Calculated properties

Ba3Lu2O6 (space group Cmce) was studied in r2SCAN, where its volumetric mass density equals 7.20 g cm⁻³, its E_compound − E_competing phases equals 16 meV per atom and its crystal binding energy relative to isolated atoms equals 6.16 eV per atom.
Within r2SCAN+rVV10 for the defects, against the other code's G0W0 band edges, Na3TeF (space group Pm-3m) is found to have a p-type Fermi-level pinning energy relative to the G₀W₀ valence band maximum of 0.65 eV and an n-type dopability limit E_C − E_F (E_C from one-shot GW) of 0.43 eV.
InCd3Rb2 (space group Pmma) was studied in r2SCAN, where its current spin polarization (I_maj − I_min)/(I_maj + I_min) equals 0.00 %, its lowest Drude plasma frequency in any crystal direction equals 2.90 eV, its largest principal plasma frequency equals 3.66 eV, its resistivity scaling figure of merit ρ_0 × λ equals 30.2 10⁻¹⁶ Ω m², its ρ × λ (best axis) equals 22.9 10⁻¹⁶ Ω m² and its ρλ figure of merit along the least favorable axis equals 36.8 10⁻¹⁶ Ω m².
Within DD-RSH-CAM, leucophane (BeCaNaSi2O6F) is found to have a calculated E_gap of 10.03 eV.